First-principles data

Compound, Space group, Case, Method, Remark, Maximum zone-center phonon frequency (no LO-TO splitting) [cm⁻¹]
orthorhombic indium gallium phosphide In2GaP3, "Imm2, No. 44", uniaxial strain ∥ [010]: -1.6%, PBEsol, without LO-TO splitting, 366
rhombohedral tin silicide SnSi4, "R3m, No. 160", lattice fixed to that of GeSi4, PBEsol, without LO-TO splitting, 525
rhombohedral zirconium nitride Zr3N, "R-3c, No. 167", "under biaxial strain of -2.25% in the (0001) plane, other dimensions fixed", PET-OMAD-S (machine-learned potential), without LO-TO splitting, 553
Sn5Ge3Pb2, Cm, -, PET-MAD-S 1.6 (machine-learned potential), without LO-TO splitting, 238